Relaxed structures from a DFT study of a regular Si-O bond near the interface of HfO2/SiO2 on Si0.75Ge0.25(001) strained to Si

They can include metastable forms and reference structures, such as a clean host or a free molecule. Learned potentials proposed many of the starting structures, and made any amorphous part.

A reaction's end (Ge22H6Hf33O131Si100), relaxed in r2SCAN:
292
Lattice="10.8885 0 0 0 10.8885 0 1.0626 -0.3853 38.1647" pbc="T T T"
O 2.85 2.764 0.083
O 8.319 8.133 0.129
Si 4.056 3.861 0.219
Si 9.484 9.27 0.195
Si 1.601 1.747 0.327
Si 2.008 7.059 0.29
Si 4.08 9.39 0.278
Si 7.212 6.979 0.398
Si 7.511 1.801 0.484
Si 9.152 3.571 0.483
Ge 2.837 0.056 1.54
Si 0.254 8.139 1.496
Si 8.526 0.051 1.632
Si 5.687 2.775 1.605
Si 3.081 5.507 1.634
Ge 5.598 8.181 1.628
Ge 8.312 5.389 1.73
Ge 0.076 2.754 1.764
Si 4.305 1.375 2.935
Ge 1.568 4.211 2.993
Si 9.819 6.79 2.957
Si 1.53 9.521 2.967
Ge 7.031 9.614 2.966
Si 6.926 4.091 3.132
Si 4.346 6.806 3.107
Si 9.776 1.292 3.173
Ge 8.414 8.16 4.343
Si 5.625 0.042 4.37
Ge 2.943 2.737 4.353
Si 8.357 2.713 4.425
Si 0.213 5.508 4.43
Si 2.922 8.199 4.367
Si 0.27 -0.045 4.467
Si 5.662 5.473 4.511
Si 1.601 1.368 5.799
Si 6.988 1.367 5.752
Si 4.269 4.105 5.781
Si 9.747 4.096 5.775
Si 7.054 6.831 5.82
Si 1.578 6.852 5.753
Si 4.298 9.548 5.764
Si 9.753 9.519 5.771
Ge 8.368 0.003 7.135
Ge 5.624 2.718 7.141
Si 2.979 0.044 7.161
Si 0.223 2.733 7.156
Ge 2.918 5.481 7.16
Si 8.423 5.473 7.166
Ge 11.081 8.148 7.167
Si 5.67 8.195 7.162
Si 9.75 1.37 8.523
Si 1.556 4.104 8.548
Ge 7.013 4.12 8.536
Si 4.33 6.819 8.543
Ge 1.583 9.568 8.537
Si 4.307 1.371 8.583
Si 9.737 6.798 8.596
Si 7.021 9.535 8.561
Si 5.703 0.03 9.933
Si 11.052 0.001 9.908
Ge 8.372 2.7 9.945
Si 2.963 2.792 9.9
Si 11.108 5.447 9.949
Si 5.647 5.468 9.942
Si 8.374 8.181 9.942
Ge 2.976 8.177 9.951
Si 1.569 1.393 11.132
Si 9.713 4.112 11.285
Si 1.576 6.808 11.323
Si 7.001 6.825 11.29
Si 9.71 9.542 11.35
Si 4.386 9.562 11.287
Si 7.016 1.344 11.395
Si 4.327 4.112 11.356
Ge 2.971 0.104 12.515
Ge 11.071 2.656 12.541
Si 2.992 5.534 12.697
Ge 8.345 5.467 12.7
Ge 5.696 8.19 12.746
Si 11.109 8.177 12.681
Si 8.352 -0.025 12.795
Si 5.68 2.732 12.766
Ge 1.579 4.072 13.875
Si 1.654 9.592 13.883
Si 4.304 1.332 14.081
Si 9.785 1.316 14.063
Si 9.76 6.841 14.079
Si 6.999 4.097 14.179
Si 4.253 6.906 14.182
Ge 7.056 9.517 14.348
Si 2.658 2.51 15.227
Si 10.94 5.206 15.232
Si 0.562 0.182 15.305
Si 8.734 2.958 15.329
Si 3.272 8.76 15.35
Si 5.069 10.406 15.394
Si 5.851 5.761 15.458
Si 8.274 7.826 15.628
O 1.586 1.382 15.736
O 9.84 4.095 15.798
O 7.077 6.753 15.898
H 0.829 5.811 16.334
O 3.075 3.313 16.573
O 8.225 2.168 16.669
O 11.221 10.272 16.731
H 5.298 -0.067 16.815
O 2.504 8.655 16.84
O 5.107 5.436 16.874
O 8.93 8.076 17.118
Si 1.295 9.367 17.686
O 6.495 3.558 17.956
Si 7.88 2.733 18.15
Si 2.614 3.366 18.123
O 10.081 5.916 18.151
O 1.093 3.961 18.257
Si 5.333 4.643 18.259
Si 9.81 7.498 18.365
O 11.241 8.261 18.389
O 9.24 3.493 18.641
O 2.717 1.871 18.716
O 3.854 4.195 18.79
Si 10.526 4.496 18.819
H 4.997 9.271 18.83
O 2.03 10.225 18.865
O 7.455 1.564 19.151
O 5.984 5.532 19.44
O 4.654 8.67 19.507
H 3.696 8.818 19.55
Si 2.109 0.752 19.694
O 9.021 7.734 19.783
O 0.614 1.279 20.048
O 6.741 10.118 20.125
Si 7.576 0.583 20.421
O 10.725 4.743 20.39
O 9.175 0.304 20.57
O 2.977 0.544 21.029
Si 6.361 5.168 20.974
Si 10.431 1.053 21.217
O 7.811 4.531 21.269
Si 9.153 7.993 21.386
Hf 5.902 8.796 21.353
O 5.253 4.127 21.581
O 6.302 6.641 21.671
O 7.115 1.229 21.819
O 3.231 5.741 21.836
O 10.307 8.966 21.783
Hf 9.706 4.472 22.001
O 10.059 2.427 22.066
O 7.777 8.539 22.146
O 9.298 6.582 22.237
O 4.127 8.215 22.184
O 2.822 3.117 22.314
Si 3.864 4.336 22.35
O 1.528 7.689 22.303
O 11.078 0.285 22.489
Si 2.974 7.147 22.58
O 5.361 10.275 22.689
Hf 3.136 1.009 22.966
O 11.285 4.821 23.311
Hf 0.666 9.224 23.295
Hf 7.536 6.631 23.471
O 2.552 9.945 23.459
Hf 6.559 0.826 23.675
O 4.888 1.945 23.73
O 1.586 1.805 23.918
O 3.824 4.562 24.01
O 6.453 4.987 23.978
Hf 10.426 1.529 24.121
O 8.844 4.846 24.099
O 8.404 1.965 24.168
O 3.295 7.146 24.244
O 5.854 7.573 24.25
Hf 1.825 3.817 24.346
Hf 4.438 9.154 24.252
O 11.438 7.809 24.821
Hf 10.4 6.02 24.895
O 8.693 7.429 24.939
O 10.611 10.582 24.883
O 6.21 10.118 25.02
O 3.704 0.33 25.202
Hf 7.493 3.585 25.165
Hf 5.02 5.885 25.159
O 10.978 3.059 25.421
O 1.345 5.459 25.646
O 6.563 1.643 25.689
Hf 4.525 2.179 25.872
O 2.702 2.998 26.07
O 5.575 3.983 26.092
Hf 2.136 7.294 26.172
O 3.69 8.757 26.166
O 6.679 6.24 26.499
O 3.738 5.996 26.68
O 8.583 9.745 26.673
O 9.752 5.972 26.766
Hf 6.798 -0.266 26.892
Hf 8.271 7.561 26.937
Hf 10.502 10.395 26.943
O 1.436 0.753 26.995
O 1.259 9.097 27.024
Hf 3.003 10.451 27.044
O 7.978 3.728 27.063
O 9.908 1.428 27.185
Hf 0.925 2.693 27.319
O 4.674 0.865 27.502
O 6.468 8.799 27.706
Hf 6.494 4.887 28.059
O 1.931 6.886 28.239
O 9.954 7.92 28.173
O 7.247 1.103 28.336
O 10.369 3.888 28.358
Hf 8.858 2.466 28.528
O 2.219 3.773 28.485
O 4.886 3.643 28.62
Hf 3.363 5.452 28.659
O 8.004 6.145 28.719
Hf 9.934 5.831 28.906
O 5.209 6.365 29.014
O 2.756 9.7 29.011
O 10.6 10.312 29.028
Hf 0.815 8.489 29.129
Hf 5.581 1.847 29.358
O 0.911 1.842 29.502
Hf 5.75 8.309 29.541
O 7.283 3.436 29.56
O 5.39 10.464 29.819
O 3.711 1.482 30.052
O 11.046 6.916 30.271
O 9.261 1.852 30.426
Hf 2.343 2.945 30.359
O 2.89 5.088 30.547
O 7.369 8.194 30.518
Hf 10.883 0.466 30.737
Hf 3.582 10.336 30.668
O 9.522 4.638 30.894
O 4.383 8.445 31.039
O 0.911 9.338 31.038
O 5.838 2.473 31.394
Hf 7.914 3.215 31.547
O 1.933 0.833 31.758
O 1.04 3.66 31.812
Si 10.561 4.478 32.111
Si 7.697 8.384 32.088
O 3.488 3.353 32.231
O 7.059 4.902 32.224
Hf 11.15 7.844 32.29
O 9.868 0.067 32.431
O 2.377 7.186 32.415
O 9.157 7.822 32.357
O 7.447 9.929 32.471
Hf 2.498 5.157 32.617
Si 4.82 2.573 32.669
O 7.795 1.682 32.789
O 11.218 5.789 32.777
O 6.485 7.566 32.9
O 3.196 9.812 32.854
O 4.249 1.092 33.046
Si 8.396 0.221 33.077
Si 2.736 0.451 33.144
O 4.71 5.918 33.095
Hf 4.039 7.927 33.107
O 9.742 3.562 33.213
Si 6.36 5.914 33.237
O 5.433 3.295 33.999
O 11.188 8.698 34.083
O 1.914 0.759 34.465
O 2.424 5.166 34.581
O 8.255 0.04 34.703
O 7.175 5.819 34.651
Si 9.966 3.412 34.872
O 3.404 7.583 34.969
O 11.495 2.864 35.21
O 8.776 2.485 35.417
O 9.627 4.892 35.415
O 9.25 7.449 35.394
O 3.478 2.524 35.482
Si 5.105 2.776 35.526
Si 10.75 8.117 35.514
Si 1.945 1.943 35.581
Si 8.479 6.04 35.607
Si 2.429 6.422 35.596
Si 7.795 1.215 35.71
O 6.182 1.542 35.667
O 11.811 6.954 35.883
O 5.443 3.774 36.776
O 10.811 9.195 36.762
O 1.854 1.256 37.048
O 2.843 5.852 37.067
O 7.867 5.968 37.112
O 8.119 0.752 37.216
H 5.796 9.579 37.237
H 10.718 3.626 37.333
O 4.028 7.907 37.967

A reaction's end (Ge22H6Hf33O131Si100), relaxed in r2SCAN:
292
Lattice="10.8885 0 0 0 10.8885 0 1.0626 -0.3853 38.1647" pbc="T T T"
O 2.841 2.772 0.086
O 8.31 8.142 0.129
Si 4.047 3.87 0.219
Si 9.474 9.279 0.192
Si 1.593 1.755 0.326
Si 1.996 7.064 0.289
Si 4.069 9.396 0.263
Si 7.202 6.988 0.394
Si 7.502 1.808 0.481
Si 9.143 3.576 0.475
Ge 2.829 0.062 1.527
Si 0.242 8.146 1.488
Si 8.516 0.058 1.627
Si 5.677 2.782 1.599
Si 3.07 5.514 1.63
Ge 5.586 8.19 1.616
Ge 8.303 5.395 1.719
Ge 0.065 2.761 1.757
Si 4.295 1.38 2.922
Si 9.808 6.795 2.945
Ge 1.557 4.218 2.983
Si 1.521 9.527 2.953
Ge 7.018 9.62 2.954
Si 6.917 4.097 3.119
Si 4.336 6.815 3.094
Si 9.767 1.299 3.163
Ge 2.931 2.74 4.338
Ge 8.4 8.163 4.328
Si 5.612 0.046 4.355
Si 8.345 2.718 4.409
Si 0.2 5.513 4.417
Si 2.911 8.205 4.35
Si 0.26 -0.041 4.45
Si 5.651 5.48 4.491
Si 6.976 1.371 5.732
Si 1.566 6.858 5.733
Si 9.742 9.523 5.748
Si 4.284 9.552 5.747
Si 1.589 1.371 5.782
Si 4.26 4.112 5.757
Si 9.734 4.099 5.758
Si 7.039 6.833 5.801
Si 2.965 0.045 7.141
Ge 8.358 0.005 7.109
Si 0.208 2.733 7.135
Ge 5.612 2.725 7.114
Ge 2.908 5.485 7.132
Si 8.408 5.473 7.144
Si 5.654 8.195 7.14
Ge 11.069 8.152 7.143
Si 9.737 1.367 8.501
Si 1.548 4.107 8.514
Ge 7.001 4.118 8.514
Si 4.311 6.823 8.521
Si 7.011 9.534 8.528
Ge 1.566 9.57 8.516
Si 4.294 1.378 8.55
Si 9.721 6.802 8.564
Si 5.692 0.032 9.885
Si 11.035 0 9.889
Ge 8.357 2.691 9.923
Si 2.946 2.791 9.867
Si 5.631 5.469 9.91
Si 11.096 5.45 9.903
Ge 2.952 8.178 9.933
Si 8.363 8.185 9.91
Si 1.555 1.394 11.106
Si 9.719 4.107 11.235
Si 6.987 6.828 11.248
Si 4.369 9.582 11.239
Si 4.308 4.11 11.315
Si 1.536 6.811 11.297
Si 9.693 9.539 11.332
Si 7.002 1.319 11.364
Ge 2.958 0.108 12.487
Ge 11.058 2.655 12.516
Si 2.96 5.53 12.644
Ge 8.353 5.464 12.628
Si 5.655 2.71 12.709
Ge 5.689 8.22 12.681
Si 11.076 8.176 12.679
Si 8.335 -0.041 12.786
Ge 1.562 4.074 13.854
Si 1.644 9.597 13.857
Si 9.775 1.31 14.037
Si 4.288 1.332 14.06
Si 7.037 4.047 14.064
Si 9.71 6.827 14.066
Si 4.222 6.943 14.073
Ge 7.026 9.494 14.339
Si 2.634 2.507 15.213
Si 10.917 5.206 15.207
Si 5.832 5.699 15.207
Si 0.553 0.19 15.279
Si 8.729 2.936 15.321
Si 3.254 8.777 15.337
Si 5.056 10.415 15.382
Si 8.182 7.754 15.63
O 1.571 1.393 15.746
O 9.829 4.087 15.77
O 6.952 6.685 15.885
H 4.174 4.507 16.341
H 0.817 5.817 16.297
O 4.889 5.178 16.52
O 3.078 3.341 16.562
O 8.238 2.158 16.667
O 11.187 10.261 16.678
H 5.293 -0.048 16.791
O 2.481 8.671 16.819
O 8.857 8.006 17.107
O 6.634 3.882 17.56
Si 1.277 9.405 17.672
H 5.031 7.023 17.829
Si 7.827 2.882 18.08
O 10.122 5.921 18.123
Si 2.681 3.448 18.165
O 1.143 4.021 18.27
Si 5.496 4.88 18.333
Si 9.799 7.489 18.341
O 11.201 8.303 18.357
O 5.521 6.545 18.501
O 9.248 3.517 18.618
O 3.949 4.314 18.699
O 2.75 1.969 18.79
Si 10.542 4.505 18.81
O 1.969 10.337 18.802
O 7.283 1.76 19.122
Si 2.088 0.808 19.699
O 6.349 4.645 19.712
O 9.03 7.689 19.776
O 0.583 1.321 20.058
O 6.67 10.176 20.113
Si 7.459 0.712 20.36
O 10.707 4.747 20.386
O 9.075 0.459 20.523
O 2.925 0.592 21.056
Si 10.383 1.089 21.212
Si 6.419 4.946 21.243
Hf 6.014 8.76 21.342
Si 9.229 7.964 21.367
O 6.321 6.542 21.624
O 10.359 8.986 21.697
O 7.002 1.313 21.782
O 7.857 4.528 21.827
O 5.264 4.014 21.896
O 3.278 5.717 21.872
O 4.179 8.208 22.05
O 10.09 2.453 22.111
Hf 9.841 4.487 22.086
O 7.834 8.482 22.124
O 9.417 6.6 22.272
O 1.572 7.694 22.268
O 2.757 3.145 22.43
O 11.004 0.281 22.485
Si 3.833 4.33 22.492
Si 3.029 7.165 22.531
O 5.518 10.179 22.691
Hf 3.09 1.029 22.998
Hf 0.698 9.217 23.254
O 11.352 4.874 23.378
Hf 7.594 6.541 23.428
O 2.591 9.933 23.425
Hf 6.566 0.843 23.66
O 4.867 1.906 23.743
O 1.552 1.78 23.973
O 3.792 4.573 24.137
O 6.482 4.98 24.08
Hf 10.415 1.498 24.153
O 8.396 1.928 24.166
O 8.914 4.831 24.207
O 3.345 7.187 24.203
O 5.9 7.557 24.2
Hf 4.485 9.137 24.231
Hf 1.81 3.802 24.447
O 11.473 7.823 24.797
O 8.68 7.404 24.945
O 10.629 10.552 24.894
Hf 10.414 6.052 24.95
O 6.169 10.147 25.05
O 3.652 0.358 25.215
Hf 7.521 3.573 25.204
Hf 5.056 5.922 25.201
O 10.963 3.051 25.466
O 6.563 1.659 25.694
O 1.35 5.476 25.72
Hf 4.531 2.189 25.882
O 2.696 2.977 26.14
O 3.715 8.773 26.148
O 5.587 3.992 26.158
Hf 2.161 7.317 26.177
O 6.658 6.28 26.555
O 3.75 6.03 26.7
O 8.57 9.749 26.664
O 9.755 6 26.812
Hf 6.793 -0.252 26.908
Hf 8.264 7.574 26.948
O 1.413 0.744 27.025
O 1.268 9.096 27.024
Hf 10.495 10.38 26.958
Hf 3.001 10.464 27.033
O 7.985 3.745 27.098
O 9.882 1.414 27.201
Hf 0.912 2.682 27.371
O 4.675 0.876 27.506
O 6.461 8.822 27.727
Hf 6.483 4.893 28.092
O 9.951 7.96 28.186
O 1.941 6.912 28.251
O 7.234 1.113 28.355
O 10.355 3.892 28.387
Hf 8.849 2.467 28.548
O 2.198 3.799 28.512
O 4.869 3.662 28.672
Hf 3.357 5.469 28.675
O 7.999 6.16 28.747
Hf 9.925 5.841 28.928
O 5.202 6.378 29.043
O 2.758 9.707 29.012
O 10.608 10.327 29.044
Hf 0.821 8.499 29.138
Hf 5.569 1.854 29.378
O 0.909 1.855 29.517
O 7.276 3.44 29.582
Hf 5.74 8.322 29.555
O 5.378 10.48 29.84
O 3.697 1.49 30.064
O 11.043 6.93 30.282
O 9.26 1.859 30.447
Hf 2.343 2.965 30.374
O 7.362 8.21 30.528
O 2.882 5.111 30.564
Hf 3.564 10.344 30.675
Hf 10.882 0.475 30.752
O 9.515 4.649 30.912
O 0.923 9.349 31.049
O 4.373 8.457 31.055
O 5.835 2.472 31.412
Hf 7.91 3.222 31.563
O 1.925 0.845 31.773
O 1.035 3.672 31.827
Si 10.557 4.489 32.125
Si 7.69 8.394 32.097
O 3.487 3.368 32.238
O 7.046 4.908 32.23
Hf 11.145 7.855 32.294
O 9.863 0.064 32.441
O 2.368 7.2 32.431
O 9.15 7.832 32.365
O 7.436 9.937 32.485
Hf 2.493 5.172 32.626
Si 4.813 2.583 32.68
O 7.795 1.69 32.807
O 11.211 5.801 32.79
O 6.477 7.574 32.907
O 3.189 9.824 32.87
Si 8.392 0.226 33.087
O 4.238 1.107 33.069
O 4.7 5.929 33.105
Hf 4.033 7.941 33.117
Si 2.728 0.461 33.157
O 9.735 3.57 33.225
Si 6.35 5.923 33.241
O 5.426 3.308 34.009
O 11.183 8.71 34.089
O 1.901 0.768 34.474
O 2.414 5.172 34.591
O 8.25 0.044 34.713
O 7.168 5.826 34.654
Si 9.958 3.421 34.882
O 3.397 7.591 34.982
O 11.486 2.875 35.22
O 8.769 2.492 35.43
O 9.619 4.901 35.425
O 9.242 7.458 35.397
O 3.469 2.533 35.491
Si 5.097 2.785 35.531
Si 10.742 8.127 35.516
Si 1.936 1.954 35.586
Si 8.47 6.049 35.607
Si 2.419 6.43 35.601
Si 7.786 1.222 35.713
O 6.173 1.55 35.673
O 11.802 6.965 35.893
O 5.436 3.785 36.779
O 10.8 9.208 36.762
O 1.843 1.264 37.051
O 2.83 5.853 37.071
O 7.854 5.979 37.111
O 8.105 0.753 37.219
H 5.782 9.581 37.219
H 10.714 3.632 37.329
O 4.015 7.911 37.964

A reaction's end (Ge22H6Hf33O131Si100), relaxed in r2SCAN:
292
Lattice="10.8885 0 0 0 10.8885 0 1.0626 -0.3853 38.1647" pbc="T T T"
O 2.844 2.77 0.086
O 8.312 8.14 0.132
Si 4.052 3.866 0.221
Si 9.479 9.274 0.197
Si 1.597 1.752 0.329
Si 2.002 7.062 0.292
Si 4.073 9.395 0.278
Si 7.207 6.983 0.4
Si 7.506 1.805 0.486
Si 9.146 3.576 0.484
Ge 2.831 0.061 1.541
Si 0.247 8.143 1.497
Si 8.52 0.056 1.633
Si 5.681 2.779 1.607
Si 3.075 5.511 1.637
Ge 5.591 8.185 1.628
Ge 8.306 5.394 1.732
Ge 0.069 2.759 1.764
Si 4.298 1.38 2.936
Ge 1.561 4.217 2.994
Si 9.812 6.795 2.959
Si 1.522 9.526 2.968
Ge 7.023 9.619 2.966
Si 6.919 4.096 3.133
Si 4.338 6.812 3.108
Si 9.769 1.298 3.174
Ge 8.405 8.165 4.344
Si 5.617 0.047 4.37
Ge 2.935 2.742 4.354
Si 8.348 2.718 4.426
Si 0.205 5.513 4.431
Si 2.914 8.205 4.367
Si 0.262 -0.04 4.467
Si 5.654 5.478 4.512
Si 1.591 1.374 5.8
Si 6.979 1.373 5.752
Si 4.26 4.111 5.782
Si 9.738 4.102 5.776
Si 7.044 6.837 5.821
Si 1.569 6.859 5.753
Si 9.743 9.525 5.772
Si 4.288 9.554 5.765
Ge 8.359 0.008 7.135
Ge 5.614 2.723 7.141
Si 2.969 0.049 7.162
Si 0.212 2.738 7.156
Ge 2.908 5.487 7.16
Si 8.413 5.479 7.167
Si 5.66 8.201 7.163
Ge 11.071 8.153 7.167
Si 9.739 1.377 8.523
Si 1.545 4.111 8.547
Ge 7.001 4.127 8.536
Si 4.318 6.825 8.543
Ge 1.572 9.574 8.537
Si 4.295 1.377 8.583
Si 9.726 6.805 8.596
Si 7.011 9.542 8.561
Si 5.692 0.036 9.932
Si 11.04 0.008 9.907
Ge 8.36 2.707 9.946
Si 2.951 2.799 9.899
Si 5.635 5.474 9.942
Si 11.095 5.453 9.948
Si 8.362 8.188 9.942
Ge 2.963 8.181 9.952
Si 1.556 1.401 11.13
Si 9.701 4.118 11.285
Si 1.561 6.813 11.324
Si 6.987 6.832 11.289
Si 9.697 9.549 11.349
Si 4.374 9.568 11.285
Si 7.002 1.353 11.395
Si 4.312 4.119 11.356
Ge 2.96 0.111 12.508
Ge 11.058 2.664 12.543
Si 2.976 5.538 12.698
Ge 8.331 5.476 12.7
Ge 5.681 8.194 12.746
Si 11.095 8.185 12.681
Si 8.338 -0.017 12.792
Si 5.663 2.739 12.767
Ge 1.565 4.076 13.882
Si 1.644 9.601 13.875
Si 4.288 1.335 14.078
Si 9.771 1.321 14.061
Si 9.745 6.849 14.081
Si 6.984 4.104 14.179
Si 4.233 6.915 14.183
Ge 7.038 9.527 14.343
Si 2.641 2.507 15.23
Si 10.924 5.213 15.235
Si 0.546 0.181 15.3
Si 8.719 2.963 15.327
Si 3.252 8.771 15.353
Si 5.054 10.415 15.396
Si 5.833 5.771 15.454
Si 8.255 7.839 15.624
O 1.567 1.383 15.742
O 9.822 4.102 15.798
O 7.046 6.775 15.905
H 0.807 5.822 16.338
O 3.069 3.309 16.576
O 8.205 2.178 16.669
O 11.189 10.251 16.706
H 5.295 -0.053 16.811
O 2.474 8.655 16.828
O 5.102 5.45 16.887
O 8.892 8.085 17.124
Si 1.275 9.372 17.684
O 6.499 3.574 17.979
Si 2.592 3.368 18.122
Si 7.884 2.739 18.154
O 1.08 3.985 18.242
Si 5.31 4.621 18.25
O 10.05 5.925 18.157
Si 9.787 7.51 18.364
O 11.216 8.264 18.383
O 9.243 3.497 18.636
O 2.687 1.89 18.735
H 5.646 8.566 18.704
O 3.839 4.194 18.791
Si 10.518 4.51 18.818
O 1.96 10.27 18.84
O 7.449 1.583 19.161
H 5.492 7.087 19.308
O 5.939 5.546 19.447
O 5.291 8.055 19.441
Si 2.071 0.757 19.695
O 8.986 7.749 19.779
O 0.577 1.294 20.059
O 6.673 10.181 20.163
O 10.727 4.75 20.389
Si 7.541 0.626 20.45
O 9.133 0.307 20.604
O 2.934 0.562 21.036
Si 6.379 5.15 20.993
Si 10.404 1.054 21.23
O 7.825 4.496 21.214
Si 9.153 7.995 21.382
Hf 5.936 8.804 21.375
O 5.262 4.118 21.579
O 6.342 6.624 21.675
O 7.094 1.292 21.84
O 3.27 5.761 21.826
O 10.324 8.948 21.767
Hf 9.713 4.473 22.002
O 10.05 2.433 22.08
O 9.278 6.577 22.222
O 4.153 8.236 22.182
O 7.789 8.56 22.164
O 2.828 3.133 22.319
O 1.545 7.693 22.309
Si 3.873 4.348 22.353
O 11.041 0.276 22.5
Si 2.999 7.166 22.569
O 5.312 10.338 22.708
Hf 3.158 1.006 22.957
O 11.291 4.824 23.308
Hf 0.672 9.223 23.293
Hf 7.549 6.642 23.497
O 2.55 9.953 23.472
Hf 6.544 0.847 23.69
O 4.885 1.982 23.757
O 1.592 1.798 23.905
O 3.828 4.582 24.009
O 6.461 4.994 23.974
Hf 10.431 1.526 24.131
O 8.851 4.856 24.1
O 8.41 1.972 24.186
O 3.314 7.162 24.239
O 5.867 7.587 24.246
Hf 1.835 3.811 24.336
Hf 4.442 9.175 24.259
O 11.448 7.809 24.822
Hf 10.417 6.018 24.904
O 8.717 7.44 24.948
O 10.622 10.58 24.894
O 6.231 10.12 25.02
O 3.724 0.33 25.214
Hf 7.499 3.591 25.17
Hf 5.026 5.897 25.156
O 10.989 3.067 25.419
O 1.363 5.461 25.642
O 6.565 1.649 25.704
Hf 4.529 2.189 25.89
O 2.705 3.003 26.066
O 5.583 3.994 26.091
Hf 2.148 7.3 26.17
O 3.701 8.761 26.174
O 6.695 6.244 26.492
O 3.751 6.002 26.68
O 8.593 9.748 26.685
O 9.766 5.972 26.773
Hf 6.808 -0.265 26.895
Hf 8.284 7.566 26.945
Hf 10.512 10.4 26.948
O 1.446 0.758 27.001
O 1.268 9.099 27.029
O 7.986 3.731 27.066
Hf 3.013 10.454 27.052
O 9.918 1.434 27.186
Hf 0.931 2.698 27.317
O 4.682 0.864 27.515
O 6.475 8.8 27.709
Hf 6.501 4.891 28.056
O 1.939 6.887 28.239
O 9.963 7.921 28.181
O 7.258 1.103 28.342
O 10.378 3.89 28.363
Hf 8.866 2.468 28.531
O 2.229 3.773 28.486
O 4.896 3.638 28.609
Hf 3.369 5.454 28.658
O 8.011 6.148 28.719
Hf 9.942 5.832 28.913
O 5.216 6.365 29.013
O 2.764 9.701 29.018
O 10.609 10.314 29.033
Hf 0.825 8.49 29.134
Hf 5.589 1.848 29.36
O 0.916 1.845 29.507
Hf 5.755 8.31 29.543
O 7.289 3.44 29.561
O 5.399 10.464 29.826
O 3.719 1.484 30.057
O 11.057 6.917 30.276
O 9.267 1.856 30.43
Hf 2.349 2.946 30.361
O 2.899 5.089 30.547
O 7.373 8.193 30.52
Hf 10.89 0.469 30.741
Hf 3.591 10.339 30.674
O 9.527 4.643 30.896
O 4.389 8.446 31.043
O 0.917 9.34 31.043
O 5.842 2.48 31.396
Hf 7.918 3.218 31.549
O 1.939 0.835 31.762
O 1.045 3.665 31.812
Si 10.566 4.481 32.113
Si 7.701 8.385 32.09
O 3.491 3.355 32.234
O 7.064 4.905 32.226
Hf 11.154 7.846 32.293
O 9.873 0.07 32.435
O 2.381 7.189 32.418
O 9.161 7.823 32.359
O 7.451 9.931 32.471
Hf 2.502 5.16 32.617
Si 4.824 2.578 32.671
O 7.798 1.685 32.79
O 11.222 5.791 32.782
O 6.489 7.568 32.903
O 3.203 9.815 32.858
O 4.255 1.095 33.05
Si 8.4 0.224 33.079
Si 2.742 0.454 33.148
O 4.714 5.92 33.096
Hf 4.044 7.929 33.11
O 9.745 3.564 33.213
Si 6.364 5.916 33.239
O 5.435 3.301 34.002
O 11.191 8.702 34.086
O 1.917 0.761 34.467
O 2.428 5.169 34.582
O 8.255 0.043 34.704
O 7.177 5.82 34.653
Si 9.968 3.415 34.873
O 3.408 7.585 34.972
O 11.496 2.867 35.212
O 8.778 2.487 35.418
O 9.628 4.894 35.416
O 9.252 7.452 35.396
O 3.479 2.527 35.484
Si 5.106 2.781 35.528
Si 10.751 8.12 35.516
Si 1.947 1.946 35.583
Si 8.48 6.042 35.608
Si 2.431 6.424 35.596
Si 7.795 1.219 35.71
O 6.183 1.546 35.668
O 11.812 6.957 35.884
O 5.442 3.778 36.779
O 10.81 9.198 36.765
O 1.852 1.26 37.049
O 2.842 5.854 37.069
O 7.867 5.971 37.113
O 8.117 0.755 37.217
H 5.789 9.583 37.238
H 10.712 3.63 37.335
O 4.02 7.912 37.969
